First-principles data

crystal, symmetry, case, theory, remark, residual resistivity in the dilute limit (averaged over directions) [μΩ cm per at.%], residual resistivity in the dilute limit (along a) [μΩ cm per at.%], residual resistivity in the dilute limit (along b) [μΩ cm per at.%], residual resistivity in the dilute limit (along c) [μΩ cm per at.%]
TiSi2, Fddd, "Cl replacing Si (ClSi), with a the shortest axis and c the longest", r2SCAN + defect scattering theory, not checked against measurements, 10.2, 8.75, 10.3, 11.5